{"compound": "RuSb", "space_group": "#62", "system": "structure optimized with r2SCAN, axes chosen so that c > a > b", "method": "r2SCAN + SOC", "areal ballistic conductance for transport normal to the (111) plane [×10¹⁵ S/m²]": 0.646}
{"compound": "zirconium ruthenium phosphide (ZrRuP)", "space_group": "#62", "system": "structure optimized with r2SCAN, axes chosen so that c > a > b", "method": "r²SCAN", "areal ballistic conductance for transport normal to the (001) plane [×10¹⁵ S/m²]": 0.468, "areal ballistic conductance for transport normal to the (100) plane [×10¹⁵ S/m²]": 0.390, "areal ballistic conductance for transport normal to the (010) plane [×10¹⁵ S/m²]": 0.432, "areal ballistic conductance for transport normal to the (110) plane [×10¹⁵ S/m²]": 0.395, "areal ballistic conductance for transport normal to the (101) plane [×10¹⁵ S/m²]": 0.445, "areal ballistic conductance for transport normal to the (011) plane [×10¹⁵ S/m²]": 0.451}